Computed values

Compound  Symmetry  System  Functional  Remark  Result
Mn₂NiZn  P4/mmm  +2% uniaxial strain along [100], other dimensions held  GGA-PBEsol  -  mean density of states in a window of roughly ±0.2 eV centred on EF 0.737 states/eV per atom; average band velocity magnitude at EF 3.373 10⁵ m/s; spin polarization near EF -43.68 %; maximum local spin moment 3.382 μ_B; strain energy Es 2.525 meV/atom; uniaxial stress (tension positive) 3.097 GPa
BAlAsSb  Pmm2  -  GGA-PBE  doubtful  mean density of states in a window of roughly ±0.2 eV centred on EF 0.063 states/eV per atom
Ir₂O₅Sr₂  P4/mmm  -  GGA-PBE  -  mean density of states in a window of roughly ±0.2 eV centred on EF 0.651 states/eV per atom; spin polarization near EF -25.25 %; maximum local spin moment 0.625 μ_B
PbSiSn₂  Pmm2  -  r²SCAN  -  mean density of states in a window of roughly ±0.2 eV centred on EF 0.087 states/eV per atom
Cd₂ClP  R3̄m  -  r²SCAN  -  mean density of states in a window of roughly ±0.2 eV centred on EF 0.131 states/eV per atom
Cu₃KMnS₄  P4̄3m  -  GGA-PBEsol  -  mean density of states in a window of roughly ±0.2 eV centred on EF 0.586 states/eV per atom; spin polarization near EF 100 %; maximum local spin moment 2.566 μ_B
Sn  Pm-3m  -  WC  -  mean density of states in a window of roughly ±0.2 eV centred on EF 0.569 states/eV per atom
NbPtS₄  C2/m  at 1 GPa  DFT-LDA  -  mean density of states in a window of roughly ±0.2 eV centred on EF 0.619 states/eV per atom
FHg  F4̄3m  -  rev-vdW-DF2  -  mean density of states in a window of roughly ±0.2 eV centred on EF 0.422 states/eV per atom; average band velocity magnitude at EF 5.793 10⁵ m/s; energy difference ΔE with respect to the I4/mmm phase 393.4 meV/atom
alpha-Ta  -  -  r²SCAN  -  mean density of states in a window of roughly ±0.2 eV centred on EF 1.254 states/eV per atom; average band velocity magnitude at EF 6.184 10⁵ m/s
rock-salt HgSe  Fm3̄m  -  GGA-PBE  -  mean density of states in a window of roughly ±0.2 eV centred on EF 0.509 states/eV per atom; average band velocity magnitude at EF 6.827 10⁵ m/s
BaO₆SrTa₂  Amm2  on the lattice of BaSrRu2O6  GGA-PBEsol  -  mean density of states in a window of roughly ±0.2 eV centred on EF 0.273 states/eV per atom
C₂HfTaV  R3m  -  GGA-PBEsol  -  mean density of states in a window of roughly ±0.2 eV centred on EF 0.401 states/eV per atom; Drude ħω_p (rms average over x, y and z) 2.632 eV; in-plane Drude plasma frequency 2.655 eV; intraband plasma frequency ωp (E ∥ c) 2.586 eV; direction-averaged ρλ 20.26 10⁻¹⁶ Ω m²; basal-plane ρλ 19.39 10⁻¹⁶ Ω m²
Nb4GeC3  P-43m  -  GGA-PBE  -  mean density of states in a window of roughly ±0.2 eV centred on EF 0.466 states/eV per atom
Au₄BaSb₂  R3̄m  -  revTPSS  -  mean density of states in a window of roughly ±0.2 eV centred on EF 0.253 states/eV per atom
Si₃Sn  P4̄m2  on the lattice of GeSi3  revPBE  doubtful  mean density of states in a window of roughly ±0.2 eV centred on EF 0.022 states/eV per atom